Task: estimate the r2SCAN+rVV10 result for triclinic C₁₉H₁₆N₄S (space group P-1, triclinic).
Answer: atomic volume 9.5 A^3/atom

Task: estimate the r2SCAN+U shifted to the HSE06 gap result for rhombohedral LiMoO₂ (space group R-3m, rhombohedral).
Answer: no(589 nm) 2.53 and RI at 589 nm (along c) 2.17

Task: estimate the r²SCAN result for tetragonal SrPdPtGa₂ (space group P4/nmm, tetragonal).
Answer: avg. Bader charge (Sr) 1.43 e, avg. Bader charge (Pd) -0.75 e, avg. Bader charge (Pt) -1.45 e and avg. Bader charge (Ga) 0.38 e

Task: estimate the r²SCAN result for orthorhombic ordered Hf₀.₅Ti₀.₅Nb₃ (space group Cmmm, orthorhombic).
Answer: mean atoms-in-molecules (AIM) basin volume for Hf 16.8 Å3, mean atoms-in-molecules (AIM) basin volume for Ti 12.2 Å3 and mean atoms-in-molecules (AIM) basin volume for Nb 19.6 Å3